SevenNet-0 (machine-learned potential) predicts that a (0001)-oriented surface of CuNi<sub>2</sub>Ge<sub>4</sub> in #166 (16.2 Å film) has a surface energy of 0.63 J/m2.
PBEsol gives a (010)-oriented surface of Cd<sub>2</sub>BeSeTe<sub>2</sub> in #44 (6.4 Å film) a surface energy of 0.37 J/m2.